single palladium adatom on the fluorine-terminated (111) surface of silicon (one fluorine atom per top-layer atom) by rev-vdW-DF2 (remark: the same calculation in r2SCAN+rVV10 missed its lab check on barriers; the adatom is metastable, as it's lower once it enters or rearranges the surface; it lies within the top layers, so is no ordinary adatom; the saddle lies beneath the surface; an idealized termination) => hopping diffusion barrier E_hop along the lowest-barrier direction 0.192 eV
monoclinic HfO2 [P21/c], La on Hf's site next to interstitial Cu, in its lowest form at each charge by r2SCAN meta-GGA (remark: not checked against measurements) => (+1/0) donor level above the valence band 1.90 eV, pressure coefficient of the energy separation from the VBM up to the (+1/0) level -23 meV/GPa, d[E_C − ε(+1/0)]/dP 28 meV/GPa
MgO, titanium-on-magnesium substitution, +1 charge state with 1 unpaired e⁻ by r2SCAN meta-GGA => off-center displacement of Ti 0.00 Å
cubic Cu [Fm-3m], solute element Pt at the (111)-oriented free surface, close-packed B step (triangular riser) of the non-reconstructed (332) vicinal face, 11.7 Å terrace width, Pt line density 1 per 7.6 Å of step by GGA-PBEsol (remark: the same calculation in r2SCAN+rVV10 missed its lab check) => terrace-to-step segregation energy (lowest-energy site on each, positive for enrichment at steps) 0.06 eV, shift in step-edge energy per unit length for terrace-to-step transfer of platinum -8 meV/Å, base-10 logarithm of the occupation of the most favourable step site relative to the most favourable terrace site (dilute Boltzmann approximation, 25 °C) 1.0, base-10 logarithm of the occupation of the most favourable step site relative to the most favourable terrace site (dilute Boltzmann approximation, 200 °C) 0.6, base-10 logarithm of the occupation of the most favourable step site relative to the most favourable terrace site (dilute Boltzmann approximation, 400 °C) 0.5
InAs, molybdenum-on-indium substitution, defect charge +1, spin magnetic moment 2 μ_B by GGA-PBEsol => d_Mo–As (4 nearest As) 2.46 Å
WH3Cl2 + H2 → WH4Cl + HCl (gas-phase protonolysis) by ωB97X-D3(BJ) => ΔS_rxn at 298 K and 1 bar 28.5 J/(mol K), ΔZPE_rxn 4.0 kJ mol⁻¹
uncovered (0001) face of ruthenium, band of the Ru-C stretch of CH bonded to two C, Pt and Ru (mixed with the skeletal bend at CH bonded to two C, Pt and Ru; 2 modes per cell) at the reacting site after the step Pt(MeCp)Me3 → C9H15Pt* + H* (Pt(MeCp)Me3 dissociates at a C-H bond of the ring's methyl), A_cell = 1.0 nm² by r2SCAN+rVV10 (remark: such values missed their lab check in r2SCAN+rVV10; the product may have lower forms) => harmonic vibrational frequency of the band's lowest mode 331 cm⁻¹, ω_harm (highest mode of the band) 352 cm⁻¹
hexagonal Pd2Si [P-62m], vacancy-assisted molybdenum migration, on the Pd sublattice, in a pair with one Pd vacancy by r2SCAN meta-GGA (remark: not checked against measurements) => impurity–vacancy binding energy (positive if attractive) 0.15 eV